Simulation summary

Q: What does PBEsol on rescaled r2SCAN geometries give for a freestanding 1.17 nm (10-10) film of Ru in #194 (ordered fluorine adlayer of 8.7 atoms per nm² on top of a slab of 10 atomic layers, each face cut at a plane of ruthenium 0.78 Å above the next plane) (remark: not checked against measurements)?
A: The E_ads per F atom (vs. ½ F2, negative = exothermic, ZPE excluded) is -3.12 eV.

Q: What does HISS give for an interfacial Ge dangling bond (Si₂Ge back-bonds) at SiO2 on unstrained Si0.5Ge0.5(001) (1.4 Å into the Si0.5Ge0.5 from interface 1, total charge 0, reaction: Ge-F + H2O → Ge-OH + HF) (remark: one path at one site in one model; not checked against measurements)?
A: The ΔE‡ (forward) is 1.13 eV, the activation energy of the reverse reaction is 0.96 eV and the energy of the final state relative to the initial state is 0.17 eV.

Task: estimate the harmonic transition-state theory on optB88-vdW//rev-vdW-DF2 result for the reaction AlH2(EtCp)* → AlH(EtCp)* + H* on Al-terminated Ni2Al3(10-11) (remark: the same calculation in rev-vdW-DF2 missed its lab check on barriers; an adsorbate's ring lies on the surface, and has nearly left its metal).
Answer: log10(k1/s⁻¹), forward step, T = 200 °C 11.0, log10(k1/s⁻¹), forward step, T = 300 °C 11.8 and log10(k1/s⁻¹), forward step, T = 400 °C 12.4

Task: estimate the HSE06-D3(BJ)//r2SCAN+rVV10 result for the reaction O-AlMe2* + tBuOH → O-AlMe(OtBu)* + CH4 (co-reactant's ligand exchange; following O-H* + AlMe3 → O-AlMe2* + CH4; the grafted Al is bonded to one O and one OH of the surface) on α-cristobalite SiO2(101) with 4.9 single silanols per nm² (1.63 nm² cell) (remark: not checked against measurements).
Answer: initial-state adsorption energy ΔE_ads (negative if energetically favourable) -1.15 eV, overall reaction energy ΔE (isolated reactants → isolated products) -1.13 eV, ΔE_rxn (separated reactants → separated products, best site found) -1.92 eV, reaction energy ΔEr before product desorption, referenced to the separated reactants -1.42 eV and E_des of the gas-phase product 0.29 eV

Q: What does LAK on r2SCAN geometries give for a Zn atom (neighbours O at 1.91, 1.97 and 2.14 Å; H at 1.64 Å; nearest metal In at 3.03 Å; 1.64 Å from the defect) at an O vacancy holding one H (charge -1; as H on metal; the missing O was bonded to 1 In, 1 Ga and 2 Zn; nearest metals Zn at 1.6 Å, Ga at 1.7 Å, Zn at 2.0 Å, In at 2.6 Å and Zn at 3.2 Å) in amorphous In-Ga-Zn oxide (In:Ga:Zn = 4:2:3) (remark: such values missed their lab check; a learned potential made the glass; it may ionize in a larger cell; metals trap two of the electrons, and in HSE06 such forms are almost never as stable as charge +1)?
A: The ⁶⁷Zn quadrupole coupling constant (C_Q) is 24.1 MHz and the quadrupolar asymmetry parameter ηQ is 0.75.

Task: estimate the r2SCAN with HSE06 band edges result for a cerium-for-hafnium substitution (Ce_Hf) in ordered Hf0.5Zr0.5O2 in #65 (remark: not checked against measurements).
Answer: maximum stable charge state 0.00 e and lowest stable defect charge state -1 e

Q: What does r2SCAN-D4/SMD//B3LYP-D4 give for hydrolytic Si–O bond scission by water alone in aqueous Si(OH)3-OSn(OH)3 (a molecular model of tin silicate) (associative pathway in pure water, 3 extra explicit H2O) (remark: this method missed its lab check; in ωB97M-V/SMD it lies below a neighboring minimum, so is no barrier from that side; includes the metal's uptake of water; the metal may hold too few waters; forms with a further bridge, which can be much lower, were left out)?
A: The G_rel of the 1st TS (forming Si–O bond, 25 °C, zero at separated reactants) is 10.3 kJ mol⁻¹.

Q: What does PBE0-D3(BJ)/SMD//B3LYP-D4 give for the aqueous oxidation of the Si-Si bond of SiF3-SiH2BH3⁻ (a cluster model of boron-doped silicon) by peracetic acid (multistep oxidation in 1 M etchant with 3 extra explicit solvent waters) (remark: this method missed its lab check)?
A: The Gibbs free energy barrier at 25 °C (largest rise from the reactants or any preceding minimum) is 56.3 kJ mol⁻¹ and the log10(k_Eyring/s⁻¹) per bond at 25 °C with 1 mol/L etchant is 2.9.

Q: What does HSE06 ΔSCF on r2SCAN+rVV10 geometries give for a surface Ga atom (bonded to 4 O, and to Cl of the adsorbate; 0.3 Å below the adsorbate-free surface's top heavy atom) beside intact adsorbed MoO2Cl2 on pristine β-Ga2O3(010) (at a coverage of 0.73/nm²) (remark: its lab check passed, but had no case like this; the surface is metastable, as it has a lower form; its calibration, in a metal, may not carry over; at best metastable, as a reacted form is lower)?
A: The Ga 2p3/2 BE (vs. E_vac of the adsorbate-free surface, one-point calibration to experiment) is 1123.20 eV.

Q: What does r2SCAN+rVV10 give for a surface O atom (bonded to Si, and to Zr of the adsorbate; accepting 2 H bonds from N; 0.2 Å above the adsorbate-free surface's top heavy atom) beside reacted ZrCp(NMe2)3 (turned into C11H24N3Zr (with H from the slab, on O)) on β-Si3N4 (0001) with surface densities of 6.0 nm⁻² for OH and 6.0 nm⁻² for NH (at a coverage of 0.67/nm²) (remark: the surface is metastable, as it has a lower form; other products may be lower)?
A: The length of the O–Si bond is 1.61 Å, the r(O_surf–Zr_ads) is 2.25 Å and the shortest d(H···A) of the accepted N–H···A hydrogen bonds is 2.28 Å.

Task: estimate the HSE06 result for the nitrogen-nitrogen pair (N_O–N_O) in zircon-type HfSiO4 (charge -1, spin 1/2, about C1 symmetry, nucleus: O with 1 Si at 1.63 Å and 2 Hf at 2.12 to 2.25 Å, 2.81 Å from the atom with the most spin) (remark: this charge is never the stable one).
Answer: ¹⁷O isotropic hyperfine coupling constant -3.52 MHz, ¹⁷O dipolar hyperfine coupling T (A∥ = a_iso + 2T) -2.80 MHz, net spin within the atom's Voronoi cell 0.014 electrons, spin-up minus spin-down s occupation in the atom's PAW sphere 0.001 electrons and p-orbital spin population in the atom's PAW sphere 0.012 electrons

Q: What does HSE06 on r2SCAN geometries give for an H atom (neighbours In at 1.83 Å (which has 5 O), In at 1.98 Å (5 O); nearest O at 2.42 and 2.55 Å) at interstitial H (charge -1; as H on metal; nearest metals In at 1.8 Å, In at 2.0 Å, In at 3.0 Å, In at 3.4 Å and Ga at 3.5 Å) in amorphous indium-gallium oxide (2:1 In:Ga) (remark: such values missed their lab check, which had only other elements; a learned potential made the glass; usually not the lowest form at this charge; includes a lasting rearrangement of the glass)?
A: The ²H quadrupole coupling constant C_Q is 0.059 MHz and the quadrupolar asymmetry parameter ηQ is 0.33.

Task: estimate the r2SCAN+rVV10 result for the band of the Mo-O stretch of O bonded to Mo and two W (mixed with the symmetric W-O stretch of O bonded to Mo and two W; one mode per cell) at the reacting site before the step MoO2Cl* → MoO2* + Cl* (earlier: MoO2Cl2 dissociates at its bond to Cl) on bare (110)-oriented W (computational cell 1.1 nm² in area) (remark: other bonds also changed, which the equation doesn't show).
Answer: average length of the stretching bonds 1.947 Å, axial component of the bond's Cartesian interatomic force constant 12.0 eV/Å² and contribution of the assigned motion to the band 71 %

Q: What does HISS give for an O vacancy holding one H in amorphous In-Sn oxide (In:Sn = 9:1) (averaged over sites) (remark: a learned potential made the glass; not checked against measurements; in r2SCAN it would probably ionise first at most sites)?
A: The lowest Eb, metal-bound H → OH, single hop, charge +1 is 1.61 eV and the ΔE‡ of the lowest-barrier H hop among metals, defect charge +1 is 1.50 eV.

Task: estimate the HSE06 on r2SCAN geometries result for a Zn atom (bonded to 4 O and 1 H; to 4 O without the defect; 1.88 Å from the defect) at an O vacancy with one H 2.1 Å away (charge -1; as H on metal; the missing O was bonded to 1 Ga and 3 Zn; the metals nearest to the vacant site are Ga at 1.7 Å, Zn at 1.8 Å, Zn at 2.0 Å, Zn at 2.6 Å and Zn at 2.7 Å) in a-InGaZnO4 (cooling rate 270 K/ps) (remark: such values missed their lab check; a learned potential made the glass; it may ionize in a larger cell; metals trap two of the electrons, and in HSE06 such forms are almost never as stable as charge +1; includes a lasting rearrangement of the glass).
Answer: ⁶⁷Zn quadrupole coupling constant (C_Q) -21.9 MHz

Task: estimate the r2SCAN+rVV10 result for a surface O atom (bonded to H and Zn, and to Ga of the adsorbate; 0.4 Å above the adsorbate-free surface's top heavy atom) beside the adsorbed product of the step O-H* + O-GaMe2* → (O)2GaMe* + CH4 (earlier: GaMe3 binds at O-H and loses Me as CH4) on hydroxylated (0001) slab of wurtzite ZnO (bridging OH: 5.6 nm⁻²) (at a coverage of 0.92/nm²) (remark: the slab has an unscreened polarization field; the product may have lower forms).
Answer: length of the O–H bond 0.96 Å, length of the O–Zn bond 2.17 Å and r(O_surf–Ga_ads) 1.97 Å

Task: estimate the HISS result for a near-interfacial (V_O + H) defect in the a-Al2O3/bixbyite In2O3(001) heterostructure (a-Al2O3 side of interface 1, d = 5.2 Å) (remark: one site in one model; the defect moves or rebonds away from this site; a lower structure may be missing; the passivant doesn't stay bonded at the defect; includes a wider rearrangement of the stack; its depth differs with its charge; not checked against measurements).
Answer: binding energy of H relative to a free H atom (positive if bound), charge state +2 before and after binding -0.40 eV

Q: What does transition-state theory on HSE06-D3(BJ)//r2SCAN+rVV10 give for the reaction SiH4 → SiH3* + H* (dissociative adsorption) on bare α-Al2O3(0001) (simulation box cross-sectional area: 1.37 nm2) (remark: r2SCAN+rVV10 missed its lab check on barriers; other bonds change too)?
A: The common logarithm of the reaction rate in s⁻¹ per open site under 1 Torr of reactant gas at 200 °C is 4.6, the common logarithm of the reaction rate in s⁻¹ per open site under 1 Torr of reactant gas at 300 °C is 4.2, the common logarithm of the reaction rate in s⁻¹ per open site under 1 Torr of reactant gas at 400 °C is 3.9, the common logarithm of the rate coefficient in s⁻¹ for reaction from the adsorbed state at T = 100 °C is 7.4, the common logarithm of the rate coefficient in s⁻¹ for reaction from the adsorbed state at T = 200 °C is 8.2 and the common logarithm of the rate coefficient in s⁻¹ for reaction from the adsorbed state at T = 300 °C is 8.8.

Q: What does r2SCAN give for the nitrogen-phosphorus pair (N_Se–P_Se) in 2H-WSe2 in #194 (2H polytype, at the measured lattice, charge 0, C1 symmetry, local vibrational mode: the 6th highest of 7, mainly a stretch of W-P)?
A: The KE(defect P)/KE(mode) is 0.87, the mode KE fraction on one W (1.98 Å from defect N) is 0.09 and the vibration angle of the defect's P atom with respect to the c-axis is 54 deg.

Q: What does rev-vdW-DF2 give for the band of the Hf-F stretch of F bonded to Hf and Mo (3 modes per cell) at the reacting site after the step O-H* + MoF6 → O-MoF5* + HF on hydroxylated m-HfO2(-111) (2.3 terminal OH and 2.3 μ-OH per nm²) (computational cell 1.3 nm² in area) (remark: not checked against measurements; other bonds also changed, which the equation doesn't show; the product may have lower forms; less sure, as it couples to atoms that were held)?
A: The surface-normal component of the infrared intensity per cell is 7.1 km/mol.

Q: What does r2SCAN give for Sn at the Σ3(111)[1-10] symmetric tilt CTB of fcc Rh (solute in place of Rh, solute density per area 3.2 nm⁻²) (remark: the solute's site lies off the boundary plane)?
A: The minimum Sn–Rh separation is 2.70 Å, the Bader charge of the Sn solute is 0.90 e and the expansion normal to the boundary relative to the clean boundary is 0.10 Å.

Task: estimate the PBEsol result for an ordered alloy with Ga on 1 of 16 Ge sites in Ge in Fd-3m (neutral Ge15Ga cell of symmetry R3m, in tension along [111], other stresses relaxed).
Answer: σ_true (tension, ε = 1%) 1.18 GPa, σ_true (tension, ε = 2.5%) 2.87 GPa, σ_true (tension, ε = 5%) 5.48 GPa, σ_true (tension, ε = 7.5%) 8.06 GPa, σ_true (tension, ε = 10%) 10.1 GPa and σ_true (tension, ε = 12.5%) 11.8 GPa

Task: estimate the rev-vdW-DF2 result for the band of the bend of OH bonded to three La (mixed with the bend of OH bonded to two La; the 3rd highest in wavenumber of 3 such; 5 modes per cell) at the reacting site before the step O-H* + MoO2Cl2 → O-MoO2Cl* + HCl on hydroxylated hexagonal La2O3(0001), with 10.0 OH per nm² (1.2 nm² cell) (remark: such values missed their lab check in r2SCAN+rVV10; one of several forms of this termination; less sure, as it couples to atoms that were held).
Answer: intensity-weighted average harmonic wavenumber 526 1/cm

Q: What does PBE0-D3(BJ)//ωB97X-D3(BJ) give for the product complex of the gas-phase ligand exchange Al(CH3)2Cl + Al(N(CH3)2)3 → Al(N(CH3)2)(CH3)2 + Al(N(CH3)2)2Cl (singlet) (remark: not checked against measurements)?
A: The enthalpy at 298 K with respect to the infinitely separated reactants is -247.2 kJ mol⁻¹.